Computed values

gaseous SnHEt2, name: diethylhydridotin
functional: G0W0@ωB97X-D3(BJ)//ωB97X-D3(BJ)
remark: not checked against measurements
binding energy of occupied level 7 (counted from the highest, with levels of like energy grouped): 13.0 eV
binding energy of occupied level 8 (counted from the highest, with levels of like energy grouped): 13.8 eV
binding energy of occupied level 9 (counted from the highest, with levels of like energy grouped): 14.1 eV
binding energy of occupied level 10 (counted from the highest, with levels of like energy grouped): 14.4 eV
binding energy of occupied level 11 (counted from the highest, with levels of like energy grouped): 15.2 eV
binding energy of occupied level 12 (counted from the highest, with levels of like energy grouped): 15.5 eV

gaseous Sb(OMe)2, name: dimethoxoantimony
functional: G0W0@ωB97X-D3(BJ)//ωB97X-D3(BJ)
remark: not checked against measurements
binding energy of occupied level 7 (counted from the highest, with levels of like energy grouped): 11.5 eV
binding energy of occupied level 8 (counted from the highest, with levels of like energy grouped): 12.9 eV
binding energy of occupied level 9 (counted from the highest, with levels of like energy grouped): 13.3 eV
binding energy of occupied level 10 (counted from the highest, with levels of like energy grouped): 15.1 eV
binding energy of occupied level 11 (counted from the highest, with levels of like energy grouped): 15.2 eV
binding energy of occupied level 12 (counted from the highest, with levels of like energy grouped): 15.8 eV

gaseous Cr(PF3)2, name: bis(trifluorophosphine)chromium
functional: G0W0@ωB97X-D3(BJ)//ωB97X-D3(BJ)
remark: not checked against measurements
binding energy of occupied level 7 (counted from the highest, with levels of like energy grouped): 12.4 eV
binding energy of occupied level 8 (counted from the highest, with levels of like energy grouped): 13.2 eV
binding energy of occupied level 9 (counted from the highest, with levels of like energy grouped): 15.2 eV
binding energy of occupied level 10 (counted from the highest, with levels of like energy grouped): 15.5 eV
binding energy of occupied level 11 (counted from the highest, with levels of like energy grouped): 15.9 eV
binding energy of occupied level 12 (counted from the highest, with levels of like energy grouped): 16.8 eV

gaseous Mo(CO)2(PF3), name: dicarbonyl(trifluorophosphine)molybdenum
functional: G0W0@ωB97X-D3(BJ)//ωB97X-D3(BJ)
remark: not checked against measurements
binding energy of occupied level 7 (counted from the highest, with levels of like energy grouped): 14.9 eV
binding energy of occupied level 8 (counted from the highest, with levels of like energy grouped): 15.2 eV
binding energy of occupied level 9 (counted from the highest, with levels of like energy grouped): 15.3 eV
binding energy of occupied level 10 (counted from the highest, with levels of like energy grouped): 15.5 eV
binding energy of occupied level 11 (counted from the highest, with levels of like energy grouped): 16.8 eV
binding energy of occupied level 12 (counted from the highest, with levels of like energy grouped): 17.9 eV

gaseous CuCl(NCMe), name: (acetonitrile)chlorocopper
functional: G0W0@ωB97X-D3(BJ)//ωB97X-D3(BJ)
remark: not checked against measurements
binding energy of occupied level 7 (counted from the highest, with levels of like energy grouped): 17.0 eV
binding energy of occupied level 8 (counted from the highest, with levels of like energy grouped): 17.5 eV
binding energy of occupied level 9 (counted from the highest, with levels of like energy grouped): 19.0 eV
binding energy of occupied level 10 (counted from the highest, with levels of like energy grouped): 22.2 eV
binding energy of occupied level 11 (counted from the highest, with levels of like energy grouped): 26.5 eV
binding energy of occupied level 12 (counted from the highest, with levels of like energy grouped): 30.7 eV

gaseous RhMeCl, name: chloro(methyl)rhodium
functional: G0W0@ωB97X-D3(BJ)//ωB97X-D3(BJ)
remark: not checked against measurements
binding energy of occupied level 7 (counted from the highest, with levels of like energy grouped): 11.2 eV
binding energy of occupied level 8 (counted from the highest, with levels of like energy grouped): 11.4 eV
binding energy of occupied level 9 (counted from the highest, with levels of like energy grouped): 11.5 eV
binding energy of occupied level 10 (counted from the highest, with levels of like energy grouped): 11.6 eV
binding energy of occupied level 11 (counted from the highest, with levels of like energy grouped): 11.9 eV
binding energy of occupied level 12 (counted from the highest, with levels of like energy grouped): 12.1 eV

gaseous RuCp(dmpd), name: (cyclopentadienyl)(2,4-dimethylpentadienyl)ruthenium
functional: G0W0@ωB97X-D3(BJ)//ωB97X-D3(BJ)
remark: not checked against measurements
binding energy of occupied level 7 (counted from the highest, with levels of like energy grouped): 10.0 eV
binding energy of occupied level 8 (counted from the highest, with levels of like energy grouped): 10.9 eV
binding energy of occupied level 9 (counted from the highest, with levels of like energy grouped): 11.9 eV
binding energy of occupied level 10 (counted from the highest, with levels of like energy grouped): 12.6 eV
binding energy of occupied level 11 (counted from the highest, with levels of like energy grouped): 13.0 eV
binding energy of occupied level 12 (counted from the highest, with levels of like energy grouped): 13.1 eV

gaseous Ta(NMe2)3, name: tris(dimethylamido)tantalum
functional: G0W0@ωB97X-D3(BJ)//ωB97X-D3(BJ)
remark: not checked against measurements
binding energy of occupied level 7 (counted from the highest, with levels of like energy grouped): 13.2 eV
binding energy of occupied level 8 (counted from the highest, with levels of like energy grouped): 13.9 eV
binding energy of occupied level 9 (counted from the highest, with levels of like energy grouped): 15.0 eV
binding energy of occupied level 10 (counted from the highest, with levels of like energy grouped): 15.3 eV
binding energy of occupied level 11 (counted from the highest, with levels of like energy grouped): 15.4 eV
binding energy of occupied level 12 (counted from the highest, with levels of like energy grouped): 15.5 eV

gaseous WF2Cl4, name: tetrachlorodifluorotungsten
functional: G0W0@ωB97X-D3(BJ)//ωB97X-D3(BJ)
remark: not checked against measurements
binding energy of occupied level 7 (counted from the highest, with levels of like energy grouped): 15.6 eV
binding energy of occupied level 8 (counted from the highest, with levels of like energy grouped): 15.9 eV
binding energy of occupied level 9 (counted from the highest, with levels of like energy grouped): 16.0 eV
binding energy of occupied level 10 (counted from the highest, with levels of like energy grouped): 17.1 eV
binding energy of occupied level 11 (counted from the highest, with levels of like energy grouped): 18.6 eV
binding energy of occupied level 12 (counted from the highest, with levels of like energy grouped): 25.5 eV

gaseous Ti(NH2)(NMe2), name: amido(dimethylamido)titanium
functional: G0W0@ωB97X-D3(BJ)//ωB97X-D3(BJ)
remark: not checked against measurements; a structure keeps a stray imaginary mode
binding energy of occupied level 7 (counted from the highest, with levels of like energy grouped): 13.2 eV
binding energy of occupied level 8 (counted from the highest, with levels of like energy grouped): 13.8 eV
binding energy of occupied level 9 (counted from the highest, with levels of like energy grouped): 15.1 eV
binding energy of occupied level 10 (counted from the highest, with levels of like energy grouped): 15.2 eV
binding energy of occupied level 11 (counted from the highest, with levels of like energy grouped): 15.4 eV
binding energy of occupied level 12 (counted from the highest, with levels of like energy grouped): 15.7 eV

gaseous Si(NEt2)(OMe)2, name: (diethylamido)dimethoxosilicon
functional: G0W0@ωB97X-D3(BJ)//ωB97X-D3(BJ)
remark: not checked against measurements
binding energy of occupied level 7 (counted from the highest, with levels of like energy grouped): 11.8 eV
binding energy of occupied level 8 (counted from the highest, with levels of like energy grouped): 11.9 eV
binding energy of occupied level 9 (counted from the highest, with levels of like energy grouped): 12.3 eV
binding energy of occupied level 10 (counted from the highest, with levels of like energy grouped): 12.4 eV
binding energy of occupied level 11 (counted from the highest, with levels of like energy grouped): 12.5 eV
binding energy of occupied level 12 (counted from the highest, with levels of like energy grouped): 13.1 eV

gaseous Hf(NH3), name: amminehafnium
functional: G0W0@ωB97X-D3(BJ)//ωB97X-D3(BJ)
remark: not checked against measurements
binding energy of occupied level 7 (counted from the highest, with levels of like energy grouped): 38.3 eV
binding energy of occupied level 8 (counted from the highest, with levels of like energy grouped): 39.4 eV

gaseous Ti(NCO)4, name: tetrakis(isocyanato)titanium
functional: G0W0@ωB97X-D3(BJ)//ωB97X-D3(BJ)
remark: not checked against measurements
binding energy of occupied level 7 (counted from the highest, with levels of like energy grouped): 18.1 eV
binding energy of occupied level 8 (counted from the highest, with levels of like energy grouped): 18.3 eV
binding energy of occupied level 9 (counted from the highest, with levels of like energy grouped): 28.9 eV
binding energy of occupied level 10 (counted from the highest, with levels of like energy grouped): 34.4 eV

gaseous SiH3(CH2Ph), name: (benzyl)silane
functional: G0W0@ωB97X-D3(BJ)//ωB97X-D3(BJ)
binding energy of occupied level 7 (counted from the highest, with levels of like energy grouped): 13.1 eV
binding energy of occupied level 8 (counted from the highest, with levels of like energy grouped): 13.8 eV
binding energy of occupied level 9 (counted from the highest, with levels of like energy grouped): 14.3 eV
binding energy of occupied level 10 (counted from the highest, with levels of like energy grouped): 15.6 eV
binding energy of occupied level 11 (counted from the highest, with levels of like energy grouped): 17.0 eV
binding energy of occupied level 12 (counted from the highest, with levels of like energy grouped): 17.7 eV

gaseous InBr2, name: indium dibromide
functional: G0W0@ωB97X-D3(BJ)//ωB97X-D3(BJ)
remark: not checked against measurements
binding energy of occupied level 7 (counted from the highest, with levels of like energy grouped): 13.7 eV
binding energy of occupied level 8 (counted from the highest, with levels of like energy grouped): 14.3 eV
binding energy of occupied level 9 (counted from the highest, with levels of like energy grouped): 23.6 eV
binding energy of occupied level 10 (counted from the highest, with levels of like energy grouped): 24.0 eV
binding energy of occupied level 11 (counted from the highest, with levels of like energy grouped): 25.6 eV
binding energy of occupied level 12 (counted from the highest, with levels of like energy grouped): 25.8 eV

gaseous SiHBrI2, name: bromodiiodosilane
functional: G0W0@ωB97X-D3(BJ)//ωB97X-D3(BJ)
binding energy of occupied level 7 (counted from the highest, with levels of like energy grouped): 13.8 eV
binding energy of occupied level 8 (counted from the highest, with levels of like energy grouped): 17.3 eV

gaseous SiH3Et, name: ethylsilane
functional: G0W0@ωB97X-D3(BJ)//ωB97X-D3(BJ)
binding energy of occupied level 7 (counted from the highest, with levels of like energy grouped): 17.7 eV

gaseous Fe(C6H6)(C4H6), name: (benzene)(butadiene)iron
functional: G0W0@ωB97X-D3(BJ)//ωB97X-D3(BJ)
remark: not checked against measurements
binding energy of occupied level 7 (counted from the highest, with levels of like energy grouped): 12.3 eV
binding energy of occupied level 8 (counted from the highest, with levels of like energy grouped): 12.7 eV
binding energy of occupied level 9 (counted from the highest, with levels of like energy grouped): 13.1 eV
binding energy of occupied level 10 (counted from the highest, with levels of like energy grouped): 13.7 eV
binding energy of occupied level 11 (counted from the highest, with levels of like energy grouped): 14.2 eV
binding energy of occupied level 12 (counted from the highest, with levels of like energy grouped): 15.2 eV

gaseous SiMe2(NEt2), name: (diethylamido)dimethylsilicon
functional: G0W0@ωB97X-D3(BJ)//ωB97X-D3(BJ)
remark: not checked against measurements
binding energy of occupied level 7 (counted from the highest, with levels of like energy grouped): 12.3 eV
binding energy of occupied level 8 (counted from the highest, with levels of like energy grouped): 12.8 eV
binding energy of occupied level 9 (counted from the highest, with levels of like energy grouped): 13.1 eV
binding energy of occupied level 10 (counted from the highest, with levels of like energy grouped): 13.8 eV
binding energy of occupied level 11 (counted from the highest, with levels of like energy grouped): 14.1 eV
binding energy of occupied level 12 (counted from the highest, with levels of like energy grouped): 14.3 eV

gaseous c-C3F6, name: hexafluorocyclopropane
functional: G0W0@ωB97X-D3(BJ)//ωB97X-D3(BJ)
remark: not checked against measurements
binding energy of occupied level 7 (counted from the highest, with levels of like energy grouped): 20.1 eV
binding energy of occupied level 8 (counted from the highest, with levels of like energy grouped): 21.5 eV
binding energy of occupied level 9 (counted from the highest, with levels of like energy grouped): 23.1 eV
binding energy of occupied level 10 (counted from the highest, with levels of like energy grouped): 29.1 eV
binding energy of occupied level 11 (counted from the highest, with levels of like energy grouped): 39.1 eV
binding energy of occupied level 12 (counted from the highest, with levels of like energy grouped): 40.7 eV

gaseous SiF4(thf), name: tetrafluoro(tetrahydrofuran)silicon
functional: G0W0@ωB97X-D3(BJ)//ωB97X-D3(BJ)
binding energy of occupied level 7 (counted from the highest, with levels of like energy grouped): 15.0 eV
binding energy of occupied level 8 (counted from the highest, with levels of like energy grouped): 15.4 eV
binding energy of occupied level 9 (counted from the highest, with levels of like energy grouped): 15.6 eV
binding energy of occupied level 10 (counted from the highest, with levels of like energy grouped): 16.4 eV
binding energy of occupied level 11 (counted from the highest, with levels of like energy grouped): 16.5 eV
binding energy of occupied level 12 (counted from the highest, with levels of like energy grouped): 16.6 eV

gaseous PdI2, name: palladium diiodide
functional: G0W0@ωB97X-D3(BJ)//ωB97X-D3(BJ)
remark: not checked against measurements
binding energy of occupied level 7 (counted from the highest, with levels of like energy grouped): 11.8 eV
binding energy of occupied level 8 (counted from the highest, with levels of like energy grouped): 12.0 eV
binding energy of occupied level 9 (counted from the highest, with levels of like energy grouped): 12.3 eV
binding energy of occupied level 10 (counted from the highest, with levels of like energy grouped): 20.6 eV
binding energy of occupied level 11 (counted from the highest, with levels of like energy grouped): 21.4 eV

gaseous HNO3, name: nitric acid
functional: G0W0@ωB97X-D3(BJ)//ωB97X-D3(BJ)
binding energy of occupied level 7 (counted from the highest, with levels of like energy grouped): 19.8 eV

gaseous PMe2(OiPr), name: isopropoxydimethylphosphine
functional: G0W0@ωB97X-D3(BJ)//ωB97X-D3(BJ)
binding energy of occupied level 7 (counted from the highest, with levels of like energy grouped): 13.4 eV
binding energy of occupied level 8 (counted from the highest, with levels of like energy grouped): 14.0 eV
binding energy of occupied level 9 (counted from the highest, with levels of like energy grouped): 14.7 eV
binding energy of occupied level 10 (counted from the highest, with levels of like energy grouped): 15.2 eV
binding energy of occupied level 11 (counted from the highest, with levels of like energy grouped): 15.6 eV
binding energy of occupied level 12 (counted from the highest, with levels of like energy grouped): 16.0 eV